First-principles data

beta-Ga<sub>2</sub>Se<sub>3</sub> in Cc, no. 9, (010) surface plane, 5.8 Å slab by HSE06@PBE => conduction band minimum below the vacuum level 3.84 eV
monoclinic InGaS<sub>3</sub> in Cm, no. 8, (010) surface plane, 7.7 Å slab by HSE06@PBE => E<sub>vac</sub> − E<sub>VBM</sub> 7.07 eV
2H-WSSe, 2D sheet, thickness of 2 layers by HSE06 (remark: doubtful) => conduction band minimum below the vacuum level 4.58 eV
monoclinic BiAs in C2/m, no. 12, (100) surface plane, 3.6 Å slab by PET-OMAD-S (machine-learned potential) => E<sub>surf</sub> 0.24 J m⁻²
AgCuNiSn, film, in (110) orientation,, around 9 angstroms thick, outermost tin swapped out for antimony by r2SCAN+SOC => workfunction 4.36 eV
monoclinic LiAg<sub>3</sub>Br<sub>4</sub> in C2/m, no. 12 by PBE => modulus of rigidity (Hill average) 8.85 GPa, E<sub>VRH</sub> 24.43 GPa
tetragonal Cs<sub>2</sub>HgO<sub>2</sub> in I4/mmm, no. 139, (110) surface plane, 6.4 Å slab by LDA (remark: doubtful: it includes the strain energy of another functional's geometry) => E<sub>surf</sub> 0.21 J m⁻²
bcc W, (111) surface plane, 14.6 Å slab by PBE => DOS within ~0.2 eV of E<sub>F</sub> 0.438 states/eV per atom
tetragonal ordered Hf<sub>0.25</sub>Zr<sub>0.75</sub>O<sub>2</sub> in P-4m2, no. 115, Nb<sub>Zr</sub> defect (site 2 of 2), site fraction 1/12 by PBE => lattice parameter a 3.612 Å, c lattice constant 10.52 Å, average distance from the impurity site to the 4 nearest atoms 2.003 Å, change in average atomic volume -0.277 %
trigonal ZrSiC<sub>2</sub> in P3m1, no. 156, (11-20) surface plane, 6.6 Å slab by r2SCAN+SOC => conduction band minimum below the vacuum level 3.59 eV
rhombohedral Zn<sub>3</sub>Al<sub>2</sub>S<sub>6</sub> in R3, no. 146, Cl<sub>S</sub> defect (site 3 of 4), site fraction 1/18 by MACE-MPA-0 (machine-learned potential) => substitution energy E<sub>sub</sub> 0.00 eV
rhombohedral ScHgGaO<sub>4</sub> in R3m, no. 160, (11-20) surface plane, 8.3 Å slab by PBEsol => E<sub>vac</sub> − E<sub>VBM</sub> 6.14 eV
rhombohedral TiSn<sub>3</sub>O<sub>8</sub> in R-3, no. 148 by r2SCAN (remark: doubtful: it includes the strain energy of another functional's geometry) => ΔE<sub>mix</sub> vs. Pa-3 SnO<sub>2</sub> and Pa-3 TiO<sub>2</sub> 5.380 meV per atom
ZnInGaTe4 in I-4 by PW91 => hole eff. mass (directional harmonic avg.) 0.195 m_0
orthorhombic ordered Zr<sub>0.5</sub>Ti<sub>0.5</sub>Si in Pmc2<sub>1</sub>, no. 26, (010) surface plane, 10.3 Å slab by PBE (remark: doubtful: it includes the strain energy of another functional's geometry) => E<sub>surf</sub> 2.26 J m⁻²
orthorhombic ordered Ta<sub>0.5</sub>Nb<sub>0.5</sub>P in Imm2, no. 44, neutral V<sub>Nb</sub> defect, calculated in a cell of 36 atoms by PBEsol => calculated highest occupied to lowest unoccupied eigenvalue gap 0.000 eV
rutile CrO<sub>2</sub> in P4<sub>2</sub>/mnm, no. 136, (001) surface plane, 5.8 Å slab by PBE (remark: doubtful) => largest atomic spin magnetic moment 2.722 Bohr magnetons
hexagonal CdS in P6<sub>3</sub>/mmc, no. 194, (11-20) surface plane, 11.5 Å slab by PBE => E<sub>surf</sub> 0.26 J m⁻²
tetragonal Ti<sub>2</sub>AgLi in P4mm, no. 99 by r2SCAN+D3(BJ)-ATM+SOC => DOS within ~0.4 eV of E<sub>F</sub> 0.509 states/eV per atom
monoclinic YIn<sub>2</sub>GaN<sub>4</sub> in Cm, no. 8, (010) surface plane, 5.4 Å slab by PBE => E<sub>surf</sub> 1.17 J m⁻²
monoclinic Sr<sub>2</sub>ZrRuO<sub>6</sub> in C2/m, no. 12 by LDA => magnetic moment per atom 0.00 μB per atom
orthorhombic HfSnGeSiO<sub>8</sub> in Imm2, no. 44 by MACE-MPA-0 (machine-learned potential) => cell volume per atom 10.7 A^3/atom
GaS in R-3m, sheet, 2 layers by rVV10 => E<sub>vac</sub> − E<sub>VBM</sub> 6.03 eV [measured: GaS (P63/mmc): ionisation energy 6.5 eV]
orthorhombic Cd<sub>2</sub>ZnS<sub>2</sub>Se in Imm2, no. 44, (010) surface plane, 18.2 Å slab by PBE (remark: doubtful: it includes the strain energy of another functional's geometry) => E<sub>surf</sub> 0.36 J m⁻²
monoclinic ordered Sn<sub>0.125</sub>Ge<sub>0.125</sub>Si<sub>0.75</sub>O<sub>2</sub> in C2/m, no. 12 by LDA => hole eff. mass (directional harmonic avg.) 1.250 m_0, ΔE<sub>mix</sub> vs. C2/m SnSi<sub>3</sub>O<sub>8</sub> and C2/m GeSi<sub>3</sub>O<sub>8</sub> 12.73 meV per atom
HfSSe, 2D sheet by SCAN (remark: doubtful) => E<sub>vac</sub> − E<sub>VBM</sub> 6.88 eV
reidite (ZrSiO<sub>4</sub>), (001) surface plane, 8.0 Å slab by HSE06@PBE => E<sub>vac</sub> − E<sub>VBM</sub> 8.68 eV
tetragonal TiBrCl in P4/nmm, no. 129 by PET-OMat-S (machine-learned potential) => E<sub>form</sub> -1.10 eV per atom
orthorhombic ordered In<sub>0.5</sub>Al<sub>0.5</sub>P<sub>0.75</sub>As<sub>0.25</sub> in Pmm2, no. 25, Zn<sub>Al</sub> defect (next to 4 P), site fraction 1/8 by AM05 (remark: doubtful: it includes the strain energy of another functional's geometry) => substitution energy E<sub>sub</sub> 1.19 eV
rutile TiO2 in P42/mnm, (101) surface, 9.9 Å film by r2SCAN => calculated minimum direct band gap 2.525 eV [measured: bulk TiO2 (rutile, P42/mnm): smallest direct gap 3.2 eV]
L10 PdAu by PBEsol => lattice parameter a 2.816 Å, c lattice constant 3.963 Å
HfZrSnSe6 in P312, sheet, 2 layers by PBE+D3(BJ) => cleavage energy 0.40 J m⁻²